Simulation summary

PtTlF6 (C2/m) was studied in optB88-vdW, where its softest optical mode frequency at q = 0 (negative if unstable) equals -70.57 cm^-1.

RbK2OBr (P4/mmm) was studied in r²SCAN, where its softest optical mode frequency at q = 0 (negative if unstable) equals 31.69 cm^-1.

AlGa5P4As2 (Pmm2) was studied in PBEsol, where its softest optical mode frequency at q = 0 (negative if unstable) equals 61.86 cm^-1, its average κ_L at room temperature equals 27.83 W m-1 K-1 and its orientation-averaged phonon thermal conductivity at room temperature for isotopically pure material equals 28.26 W m-1 K-1.

Within MACE-MPA-0 (machine-learned potential), Sc6O (P-31m) (under 0.5 GPa pressure) is found to have a softest optical mode frequency at q = 0 (negative if unstable) of 144.7 cm^-1.